First-principles data

crystal & symmetry & theory & result \\
\hline
SrNiC2 & Amm2, orthorhombic & the learned potential PET-OMATPES, at its own relaxed structure and not DFT's & volume in a learned potential, at its own relaxed structure 13.98 Å³ per atom; formation energy in a learned potential, at its own relaxed structures -0.177 eV per atom; energy above rivals in a learned potential, at its own relaxed structures -38 meV per atom \\
Zr2TiMo5N3 & P4/mmm, tetragonal & DFT (r2SCAN) & net moment 0.00 μB per atom \\